| compound | system | theory | remark | shortest bond length O-Ru [Å] | longest bond length O-Ru [Å] | bond length O-Mo (to the adsorbate) [Å] |
|---|---|---|---|---|---|---|
| Ru(0001), with a quarter layer of O in hcp hollows (2×2) | surface O atom (bonded to 3 Ru, and to Mo of the adsorbate; 0.1 Å above the adsorbate-free surface's top heavy atom) beside intact adsorbed Mo(NMe2)4, coverage 0.99 per nm² | r2SCAN+rVV10 | partly dissociated, with a bond stretched by over 18% | 2.04 | 2.09 | 2.15 |